DFT results

compound & method & remark & atomic exchange rate per path, adatom with surface atom, at 25 °C [s⁻¹] & atomic exchange rate per path, adatom with surface atom, at 100 °C [s⁻¹] & atomic exchange rate per path, adatom with surface atom, at 250 °C [s⁻¹] & atomic exchange rate per path, adatom with surface atom, at 400 °C [s⁻¹] \\
\hline
single Ru adatom on Cu(100) with Zn in a quarter of its top layer & transition-state theory on RPBE with r2SCAN+rVV10's prefactor & not checked against measurements; the added element's arrangement is assumed; the prefactor is assumed, and may be tenfold off & 1200 & 95000 & 1.4e+07 & 2.3e+08 \\